First-principles data

Calculations on BaSrPbF₆ (#44) with HSE (remark: doubtful: it includes the strain energy of another functional's geometry) yield a ΔE_mix vs. Immm Ba₂PbF₆ and Immm Sr₂PbF₆ of 5.382 meV/atom.